Calculated properties

Ni2CuSn in Amm2 / DFT-PBEsol / density of states within about 0.2 eV of the Fermi energy 0.627 states/eV per atom
trigonal MoHf5C4 in P-3m1, trigonal, 2 GPa / DFT-PBEsol / density of states within about 0.2 eV of the Fermi energy 0.382 states/eV per atom
orthorhombic CuCa2Ge in Amm2, orthorhombic, cell parameters taken from Ca2AgGe / DFT-PBEsol / density of states within about 0.2 eV of the Fermi energy 0.625 states/eV per atom / mean carrier speed at the Fermi energy 3.669 10⁵ m/s
hexagonal Zn5Y in P6/mmm, hexagonal / WC / density of states within about 0.2 eV of the Fermi energy 0.315 states/eV per atom
hexagonal Be3InPBi2 in P-6m2, hexagonal / rSCAN / density of states within about 0.2 eV of the Fermi energy 0.342 states/eV per atom
YSc in P-6m2, +1.5% uniaxial strain along [0001] / WC / density of states within about 0.2 eV of the Fermi energy 1.950 states/eV per atom / mean carrier speed at the Fermi energy 2.527 10⁵ m/s
Ta2PbSi in Pmn21 / DFT-PBEsol / density of states within about 0.2 eV of the Fermi energy 0.533 states/eV per atom
TaWMo2C4 in P-6m2 / DFT-PBEsol / density of states within about 0.2 eV of the Fermi energy 0.303 states/eV per atom
CsCl-type AgY / DFT (LDA) / density of states within about 0.2 eV of the Fermi energy 0.659 states/eV per atom / mean carrier speed at the Fermi energy 5.403 10⁵ m/s
orthorhombic SnPdPtSi in Pmc21, orthorhombic / LAK / density of states within about 0.2 eV of the Fermi energy 0.216 states/eV per atom
BaCaFeNbO6 in F-43m, on the lattice of SrCaFeNbO6 / DFT-r2SCAN / density of states within about 0.2 eV of the Fermi energy 0.555 states/eV per atom / spin polarization P close to the Fermi level -52.53 % / highest spin moment of any atom 1.845 Bohr magnetons
orthorhombic CoRu3 in Pmm2, orthorhombic / DFT-PBE / density of states within about 0.2 eV of the Fermi energy 1.013 states/eV per atom / mean carrier speed at the Fermi energy 3.857 10⁵ m/s / spin polarization P close to the Fermi level 1.99 % / highest spin moment of any atom 0.444 Bohr magnetons